Computed values

## Pt6AuIn (space group P4/mmm)
r2SCAN meta-GGA results
average Bader volume per Pt atom: 16.6 Å3
average Bader volume per Au atom: 15.7 Å3
average Bader volume per In atom: 12.5 Å3